Computed values

[RPBE//r2SCAN+rVV10] OH-terminated α-cristobalite SiO2(101) with 4.9 OH nm⁻² as single silanols, reaction O-SiCl3* + H2O + pyridine → O-SiCl2(OH)* + pyridine·HCl (co-reactant's ligand exchange; following O-H* + SiCl4 → O-SiCl3* + HCl; the grafted Si is bonded to one O of the surface), 1.63 nm² supercell (remark: r2SCAN+rVV10 missed its lab check on barriers; a higher saddle may lie on the way; the saddle covers only a later part of the step): activation barrier (from the adsorbed state) = 0.58 eV, transition-state energy (relative to the separated reactants) = -0.08 eV, overall barrier (largest rise from any state to a later one, desorption included) = 0.58 eV